{"formula": "tantalum titanium oxide (TaTi₂O₆)", "sg": "P4₂/mnm, no. 136", "case": "(001) face, t_film = 17.9 Å", "xc": "r²SCAN", "surface energy [J/m²]": 1.30}
{"formula": "YbIr2", "sg": "Fd-3m", "case": "neutral N interstitial, 24-atom cell, Ir-rich", "xc": "MACE-MPA-0 (machine-learned potential)", "formation energy [eV]": 0.77}
{"formula": "cobalt telluride (Co₅Te₆)", "sg": "R3̄, no. 148", "xc": "GGA-PBEsol", "calculated band gap [eV]": 0.00}
{"formula": "delafossite YCuO₂", "sg": "R3̄m, no. 166", "case": "copper-site rhodium (Rh_Cu), site fraction 1/7", "xc": "PET-OMat-S (machine-learned potential)", "substitution energy [eV]": 2.20}
{"formula": "intermetallic Au₄Ag", "sg": "I4/mmm, no. 139", "case": "neutral interstitial silver (Agᵢ), 25-atom host supercell, Ag-rich regime", "xc": "r²SCAN+SOC", "remark": "doubtful: it includes the strain energy of another functional's geometry", "formation energy [eV]": 3.19}
{"formula": "Ta₂NbVW₂Mo₂", "sg": "Cmcm, no. 63", "xc": "r²SCAN", "mean distance from V to its 8 nearest neighbours [Å]": 2.750}
{"formula": "NbMo₂Se₄Te₂", "case": "molybdenum-site tungsten (W_Mo) (next to 6 Se) in a sheet, site fraction 1/6", "xc": "HSE", "remark": "doubtful: the cells may differ in a second way, such as a distortion that only some of them made, so their differences needn't come from the stated change", "work function [eV]": 5.51}
{"formula": "TiCuGa", "sg": "P-62m", "xc": "HSE", "volume [Å³ per atom]": 14.5}
{"formula": "ordered PbSnS₁.₅Se₀.₅", "sg": "P4mm, no. 99", "xc": "mBJ", "calculated gap between filled and empty levels [eV]": 0.337}
{"formula": "sodium copper fluoride (Na₂CuF₄)", "sg": "P2₁/c, no. 14", "case": "(010) face, t_film = 13.8 Å", "xc": "r²SCAN", "electron affinity [eV]": 3.82}
{"formula": "In3Ga2As5", "sg": "C2", "case": "(100) surface, 14.0 Å film", "xc": "LDA", "ionization potential [eV]": 4.63}
{"formula": "intermetallic Ca₂ScAg₃", "sg": "P4/mmm, no. 123", "xc": "HSE12s", "bulk modulus [GPa]": 44}
{"formula": "intermetallic WFe₄Zn", "sg": "F4̄3m, no. 216", "case": "neutral iron on the zinc site (Fe_Zn), 24-atom simulation cell", "xc": "HISS", "density of states within about 0.4 eV of the Fermi level [states/eV per atom]": 0.340, "spin polarisation near the Fermi level [%]": 20.70, "net spin moment of the cell [μB]": 38.9, "largest spin moment on one atom [μB]": 3.406}
{"formula": "copper zinc gallium telluride (CuZn₂GaTe₄)", "sg": "I4̄2m, no. 121", "case": "tellurium-site arsenic (As_Te), site fraction 1/20", "xc": "GGA-PBEsol", "calculated widest gap near the Fermi level [eV]": 0.697, "calculated gap between filled and empty levels [eV]": 0.000}
{"formula": "Sc₄InGeC₂", "sg": "P6̄m2, no. 187", "case": "(112̄0) face, t_film = 6.6 Å", "xc": "HSE", "density of states within about 0.2 eV of the Fermi level [states/eV per atom]": 0.235}
{"formula": "intermetallic NbNi₂Al", "sg": "P4/mmm, no. 123", "case": "nickel-site gold (Au_Ni), with 5% gold", "xc": "SG4", "density of states within about 0.4 eV of the Fermi level [states/eV per atom]": 0.698}
{"formula": "Hf3STe5", "sg": "P3m1", "xc": "optB88-vdW", "density of states within about 0.4 eV of the Fermi level [states/eV per atom]": 0.224}
{"formula": "ordered HfVSi₀.₇₅Ge₀.₂₅", "sg": "Amm2, no. 38", "xc": "GGA-PBEsol", "remark": "doubtful: it relaxed to a cell whose proportions differ from the given one's by over 8%", "density of states within about 0.4 eV of the Fermi level [states/eV per atom]": 0.576, "energy of mixing from HfVGe and HfVSi in the I4/mmm structure [meV/atom]": -0.620}
{"formula": "Hf2Ta2C3", "sg": "R3m", "xc": "PET-OMAD-S (machine-learned potential)", "volume [Å³ per atom]": 13.0}
{"formula": "ordered ScPt₂Si₀.₅Ge₀.₅", "sg": "Amm2, no. 38", "xc": "GGA-PBEsol", "formation energy [eV per atom]": -1.10}
{"formula": "intermetallic Ca₂LaY", "sg": "P4mm, no. 99", "case": "(110) face, t_film = 5.3 Å", "xc": "GGA-PBEsol", "surface energy [J/m²]": 0.70}
{"formula": "intermetallic WMo₂Ru₃", "sg": "P6̄m2, no. 187", "case": "(112̄0) face, t_film = 4.1 Å", "xc": "GAM", "work function [eV]": 3.96}
{"formula": "intermetallic MgZrPd", "sg": "P31m, no. 157", "case": "neutral palladium vacancy (V_Pd) (6-fold site), 27-atom cell, chemical potentials of the pure elements", "xc": "GGA-PBEsol", "formation energy [eV]": 1.25}
{"formula": "YSiO", "sg": "R3̄m, no. 166", "case": "(112̄0) face, t_film = 3.8 Å", "xc": "GGA-PBEsol", "electron affinity [eV]": 3.35}
{"formula": "barium molybdenum oxide (BaMoO₃)", "sg": "P6₃/mmc, no. 194", "case": "neutral oxygen vacancy (V_O) (site 1 of 2), 40-atom simulation cell", "xc": "GGA-PBEsol", "density of states within about 0.4 eV of the Fermi level [states/eV per atom]": 0.430}
{"formula": "indium rhenium oxide (In₆ReO₁₂)", "sg": "R3̄, no. 148", "case": "neutral oxygen vacancy (V_O) (4-fold site), 38-atom cell, chemical potentials of the pure elements", "xc": "r²SCAN", "formation energy [eV]": 3.61}
{"formula": "ScCoBN", "sg": "P4/nmm", "case": "neutral O interstitial, 32-atom cell", "xc": "HSE", "density of states within about 0.4 eV of the Fermi level [states/eV per atom]": 0.138}
{"formula": "intermetallic Ag₅Cu", "case": "(010)-oriented film, approximately 8 Å in thickness, {11-20}-oriented with respect to the parent hexagonal axes", "xc": "GGA-PBEsol", "work function [eV]": 4.30}
{"formula": "LaMo6Se8", "sg": "R-3", "case": "P substituting for Se (4-fold site), 1 in 16", "xc": "BEEF-vdW", "substitution energy [eV]": 0.84}
{"formula": "hafnium cobalt germanide (Hf₂CoGe₂)", "sg": "Cmmm, no. 65", "case": "cobalt-site nickel (Ni_Co), site fraction 1/6", "xc": "PET-OMat-S (machine-learned potential)", "substitution energy [eV]": -0.08}
{"formula": "AcCdPO", "sg": "P4/nmm, no. 129", "xc": "HSE", "calculated band gap [eV]": 2.06}
{"formula": "Y2NiIn", "sg": "P4/mmm", "case": "(110) surface, 7.2 Å film", "xc": "r²SCAN", "work function [eV]": 3.44}